Simulation summary

tetragonal Ti₂Ru (space group #139) was studied in DFT-PBEsol, where its density of states N(E) averaged over approximately EF ± 0.2 eV equals 0.991 states/eV per atom, its avg. Fermi velocity vF equals 3.013 10⁵ m/s, its isotropic shear modulus μ (Hill approximation) equals 89.42 GPa, its Young's modulus (Voigt–Reuss–Hill average) equals 229.9 GPa, its elastic stiffness coefficient c11 equals 346.6 GPa and its elastic stiffness coefficient c12 equals 93.10 GPa. ScWO4 (space group Cmmm) (on the lattice of DyWO4) was studied in DFT-r2SCAN (remark: without LO-TO splitting), where its highest-frequency Γ mode without LO–TO splitting equals 681 cm⁻¹. tetragonal ScLiK₂I₂Br₄ (space group #87) (biaxially strained by +0.75% in the (110) plane) was studied in DFT-PBEsol, where its lowest zone-center optical phonon frequency (negative if imaginary) equals 14.06 cm⁻¹, its average electronic part of the relative permittivity equals 3.862 and its isotropically averaged refractive index n(λ → ∞) equals 1.965. tetragonal AgY₂Cd (space group #123) was studied in r²SCAN+SOC, where its calculated energy gap equals 0.00 eV. monoclinic AgCu₂ScY₂O₆ (space group #5) was studied in DFT (LDA), where its volume equals 14.2 A^3/atom. Within HSEsol, tetragonal AlGaAs₂ (space group #122) (in the GaAlP₂ lattice) is found to have a calculated energy gap of 1.80 eV. Within DFT-PBEsol, tetragonal SnAg₂MgTe₄ (space group #121) is found to have a lowest zone-center optical phonon frequency (negative if imaginary) of 28.61 cm⁻¹, a directionally averaged lattice thermal conductivity κL at room temperature of 1.324 W/m-K, a κL perpendicular to c at room temperature of 1.407 W/m-K, a κph ∥ c at room temperature of 1.159 W/m-K and a mean phonon thermal conductivity κph at room temperature, excluding phonon-isotope scattering of 1.334 W/m-K. tetragonal InCuBe₂Te₄ (space group #121) was studied in DFT-PBEsol (remark: doubtful), where its static dielectric constant ε0 equals 11.8. tetragonal AlHCl (space group #139) was studied in DFT-HSE06, where its calculated energy gap equals 3.22 eV. Within PET-OMat-S (machine-learned potential), hexagonal Sn₂GaLa₂Ge (space group #187) is found to have a lowest zone-center optical phonon frequency (negative if imaginary) of -45.10 cm⁻¹. HfSH2 (space group I4mm) was studied in DFT-r2SCAN, where its ρ equals 7.609 g/cm³, its mean nearest-neighbor separation equals 2.060 Å, its cell length a equals 3.347 Å, its unit-cell edge length c equals 8.280 Å and its mean S-site bond distance (CN = 13) equals 2.689 Å. orthorhombic Pb₂Sn₃Si₃ (space group #38) was studied in DFT-r2SCAN, where its volume equals 30.4 A^3/atom.